Calculated properties

[r2SCAN ΔSCF] alpha-Al₂O₃, Irᵢ defect, charge +1, atom: Ir with 6 O at 2.01 to 2.54 Å and 2 Al at 2.20 to 2.36 Å, part of the defect (remark: such values missed their lab check, which had only other elements; the frozen core may make Ir's shifts too large): Ir 4f binding energy minus that of iridium substituting for aluminum in charge state 0 = -1.30 eV, initial-state term of ΔE_B(Ir 4f) (reference: Ir on the Al site, defect charge 0) = -1.14 eV, core-hole screening contribution to the Ir 4f binding-energy shift with respect to substitutional Ir_Al with charge 0 = -0.16 eV